Simulation summary

Compound	Symmetry	Case	Theory	Result
K3OsBr2F6	C2/m	189Os Mössbauer spectrum	r²SCAN	osmium isomer shift δ<sub>IS</sub> (rel. to Ir-189 source) 0.22 mm/s
Mg<sub>2</sub>Co<sub>3</sub>Cu	R-3m	-	r²SCAN	interband ε<sub>2</sub> at 3 eV 11; interband ε<sub>2</sub> at 5 eV 5.8
Sc5Ni2Pd	I4/mcm	-	r²SCAN	average Bader volume per Sc atom 13.1 Å³; average Bader volume per Ni atom 24.4 Å³; average Bader volume per Pd atom 34.5 Å³
V<sub>2</sub>IrGa	Immm	193Ir Mössbauer spectroscopy	r²SCAN	Ir Mössbauer isomer shift with respect to iridium metal 0.31 mm/s
NiAl<sub>2</sub>Cl<sub>8</sub>	C2/c	-	r²SCAN+U+rVV10	net magnetization 0.00 μ_B/atom
Au5ZnBi	P4/mmm	-	r²SCAN	K<sub>0</sub> 110 GPa
Y2Ni	C2/m	-	r²SCAN	partial DOS of Y 4d states at E<sub>F</sub> per eV and Y atom 0.91; partial DOS of Ni 3d states at E<sub>F</sub> per eV and Ni atom 0.29
HfPd<sub>2</sub>Zn	I4/mmm	-	r²SCAN	mean ε2 over 800–2500 nm (interband only, no Drude term) 31
Li<sub>4</sub>PdGeO<sub>6</sub>	C2	-	HSE	theoretical electronic band gap 3.71 eV
TaNi<sub>4</sub>P<sub>2</sub>	P4<sub>2</sub>/mnm	-	r²SCAN	interband ε<sub>2</sub> at 0.5 eV 86; interband ε<sub>2</sub> at 0.75 eV 69; interband ε<sub>2</sub> at 1 eV 41; interband ε<sub>2</sub> at 1.25 eV 28; interband ε<sub>2</sub> at 1.5 eV 21; interband ε<sub>2</sub> at 2 eV 16
Y<sub>4</sub>P<sub>3</sub>Te	P6<sub>3</sub>/mmc	-	r²SCAN	L* value 63; CIE a* -1; yellowness (b*) -6; C* 6
Bi<sub>2</sub>CuO<sub>4</sub>	P4/ncc	-	r²SCAN shifted to the HSE06 gap	ordinary refractive index at 589 nm 2.38; refractive index n<sub>c</sub> at 589 nm 2.29